Computed values

Within DFT-PBEsol, the tantalum tungsten oxide Ta2WO8 (#1) (on the lattice of V2WO8) is found to have a computed band gap of 0.42 eV. the cerium iron germanide CeFeGe2 (#63) was studied in hybrid DFT (HSE06), where its computed band gap equals 0.00 eV.